r2SCAN predicts that the (100) surface plane of CaRh$_{2}$Al$_{2}$ (#127) (7.4 Å slab) has a density of states within about 0.2 eV of the Fermi level of 0.429 states/eV per atom.
PBEsol predicts that the (001) surface plane of Nb$_{6}$WMo$_{5}$ (#71) (13.6 Å slab) has a density of states within about 0.2 eV of the Fermi level of 0.842 states/eV per atom.
LDA predicts that L12 PtNi3 (Pm-3m) has a density of states within about 0.2 eV of the Fermi level of 1.681 states/eV per atom, a mean Fermi velocity of 2.509 10⁵ m/s, a spin polarisation near the Fermi level of -52.53 %, a largest spin moment on one atom of 0.611 μB, a magnetocrystalline anisotropy (positive for an easy axis) of 0.000 meV/atom and a magnetocrystalline anisotropy per volume (positive for an easy axis) of 0.000 MJ/m³.
HSE06 gives the (101) surface plane of Mg$_{5}$Zn$_{4}$Al$_{4}$ (#87) (7.6 Å slab) (remark: doubtful) a density of states within about 0.2 eV of the Fermi level of 0.340 states/eV per atom.